Computed values

According to r2SCAN, with independent particles, RuGaAl (Fdd2, #43) (gap: own, wavelength: 365, period: 100, width: 30, height: 150) has a film's refractive index n at 365 nm of 3.33 and a film's extinction coefficient k at 365 nm of 2.24.
According to r2SCAN with the gap of G0W0@r2SCAN, with independent particles, LiIn3AlGeSb3 (Cm, #8) (gap: G0W0, wavelength: 365, period: 100, width: 30, height: 150) has a film's refractive index n at 365 nm of 4.08 and a film's extinction coefficient k at 365 nm of 2.50.